Sn$_{12}$CuAu$_{6}$ (R$\bar{3}$), (10$\bar{1}$1) surface, 7.7 Å film by HSE => calculated energy gap 0.00 eV
HfCo2Ga (Fm-3m) by PBEsol+DMFT => long-time d-shell moment in the paramagnet (maximum over sites) 0.408 μ_B, max. d-shell μ$_{inst}$ 1.434 μ_B
CaSr$_{3}$S$_{4}$ (Cmmm), P$_\text{S}$ (next to 1 Ca and 5 Sr), 1 in 16 by GGA-PBEsol (remark: doubtful: two programs disagree under PBEsol) => largest on-site spin moment 0.550 μ_B
Mg$_{2}$BaAs$_{2}$ (I4/mmm), (100) surface, 12.9 Å film by HISS+SOC => calculated E$_{g}$ (direct) 1.088 eV
AlMg$_{5}$Ca$_{6}$ (Immm), (001) surface, 8.2 Å film by r²SCAN => specific surface energy 0.66 J/m²
CuPd$_{2}$Fe (P4/mmm), (110) surface, 5.8 Å film by GGA-PBEsol (remark: doubtful) => spin polarization around the Fermi energy -68.77 %
Al$_{8}$Cu$_{3}$Ru (Pm$\bar{3}$m), Zn$_\text{Cu}$, 1 in 6 by rev-vdW-DF2 (remark: doubtful: it includes the strain energy of another functional's geometry) => substitution energy 0.45 eV
V$_{2}$FeO$_{4}$ (Fd$\bar{3}$m), Ti$_\text{V}$, 1 in 8 by GGA-PBEsol => substitution energy -1.75 eV
Al$_{3}$W (I4/mmm) by r²SCAN => volume per atom 14.9 Å³ per atom
RuTiO$_{4}$ (P2$_{1}$/c), (001) surface, 9.7 Å film by r²SCAN => average nearest-neighbor distance 1.866 Å, separation of the film's two opposite outermost atomic planes 8.894 Å, min. internuclear distance 1.803 Å
Cu$_{2}$Ni$_{2}$Ru (R$\bar{3}$m), (11$\bar{2}$0) surface, 6.4 Å film by HSE => density of electronic states g(E) within roughly 0.2 eV on either side of the Fermi level 0.337 states/eV per atom, spin polarization around the Fermi energy -32.59 %, largest on-site spin moment 1.211 μ_B
Ti3C2As (P63/mmc), neutral As interstitial, 48-atom cell by HSE => density of electronic states g(E) within roughly 0.4 eV on either side of the Fermi level 0.286 states/eV per atom
Hf4NbMoN6 (Amm2) by r²SCAN => calculated energy gap 0.00 eV
In$_{4}$AsSb$_{3}$ (C2/m), (010) surface, 6.2 Å film by r²SCAN => E$_{vac}$ − E$_{F}$ 4.39 eV
SnNi (P6$_{3}$/mmc), (11$\bar{2}$0) surface, 13.7 Å film by r²SCAN => average nearest-neighbor distance 2.546 Å, separation of the film's two opposite outermost atomic planes 11.77 Å, min. internuclear distance 2.521 Å
L12 SnNi$_{3}$ (Pm$\bar{3}$m), Ca$_\text{Ni}$, 8.33% Ca by HSE => density of electronic states g(E) within roughly 0.4 eV on either side of the Fermi level 0.376 states/eV per atom
V2Se (P4/nmm), Te substituting for Se, 1 in 8 by TM (remark: doubtful: it includes the strain energy of another functional's geometry) => substitution energy 0.93 eV
CdMg$_{2}$S$_{2}$Se (Cmc2$_{1}$), Sb$_\text{Mg}$, 1 in 12 by r²SCAN => substitution energy 4.50 eV
Cr$_{2}$MnS$_{4}$ (P$\bar{1}$), neutral Va$_\text{Cr}$, 28-atom cell by r²SCAN (remark: doubtful: the moment doesn't fit the electron count, so bands are partly filled on this k-mesh) => total spin moment per cell 2.401 μ_B, largest on-site spin moment 3.906 μ_B
FeCoNi3 (Cmcm), (001) surface, 5.2 Å film by GGA-PBEsol => net magnetic moment μ 1.38 μB per atom
Al$_{4}$Rh$_{3}$ (R$\bar{3}$m) by r²SCAN+SOC => density of electronic states g(E) within roughly 0.4 eV on either side of the Fermi level 0.404 states/eV per atom
cubic BaSnO3 (Pm-3m), Lu substituting for Sn, 1 in 8 by vdW-DF-cx (remark: doubtful: it includes the strain energy of another functional's geometry) => substitution energy -3.96 eV
RuCo$_{3}$La$_{2}$Ge$_{4}$ (C222), Rh$_\text{Co}$ (site 2 of 3), 1 in 9 by r²SCAN => a-axis lattice constant 5.898 Å, lattice parameter b 5.907 Å, c lattice constant 10.19 Å, doped-site bond distance d$_{avg}$, averaged over the 4 nearest neighbours 2.444 Å, change in average atomic volume 0.789 %
MgCa$_{2}$O$_{3}$ (Immm), (100) surface, 9.7 Å film by r²SCAN => conduction band minimum below the vacuum level 1.42 eV
PdTiP (Pnma), (001) surface, 10.9 Å film by GGA-PBEsol => E$_{vac}$ − E$_{F}$ 3.92 eV
Ga$_{2}$PdPtLa (P4/nmm), (100) surface, 4.3 Å film by HSE (remark: doubtful: it includes the strain energy of another functional's geometry) => specific surface energy 1.16 J/m²
In2TeSe (Cm), sheet, 4 layers by r²SCAN+D4 (remark: doubtful) => conduction band minimum below the vacuum level 4.25 eV
CdBe$_{2}$Se$_{3}$ (Cc) by TPSSh => calculated energy gap 3.18 eV
Sn$_{4}$Ge$_{2}$STe$_{5}$ (P3m1), neutral Va$_\text{Sn}$ (site 2 of 4), 36-atom cell, from the pure elements by GGA-PBEsol => defect formation energy 0.77 eV
AgK$_{3}$F$_{4}$ (P6$_{3}$/mmc) by HSE (remark: doubtful: the cell and its end members may not have kept one structure) => alloy formation enthalpy from the P63/mmc parent compounds AgF and KF 17.74 meV/atom
ZnCo$_{3}$ (P$\bar{6}$m2), (11$\bar{2}$0) surface, 3.8 Å film by HSE (remark: doubtful: the cells may be in different spin or electronic states, so their differences needn't come from the stated change) => net magnetic moment μ 1.46 μB per atom
ZnCd$_{4}$Te$_{5}$ (Cm), neutral Va$_\text{Cd}$ (site 1 of 4), 30-atom cell, from the pure elements by PET-OMAD-S (machine-learned potential) => defect formation energy 2.22 eV